DFT results

Au8AgZn5 [I-4, No. 82] / r2SCAN+SOC / density of states within about 0.4 eV of the Fermi level: 0.274 states/eV per atom
SrPt2In2 [P21/m] / DFT (PBEsol) / density of states within about 0.4 eV of the Fermi level: 0.473 states/eV per atom / shear modulus (Hill average): 16.46 GPa / Young's modulus (Hill average): 46.57 GPa / Poisson's ratio (Hill average): 0.415
GaB2As2Sb [Cm, No. 8] / r2SCAN+SOC (remark: doubtful: the average over energy may be far from the value at the Fermi level itself, and can even change the other way) / density of states within about 0.4 eV of the Fermi level: 0.083 states/eV per atom
CaPtSb [Pnma, No. 62] / r2SCAN+SOC / density of states within about 0.4 eV of the Fermi level: 0.368 states/eV per atom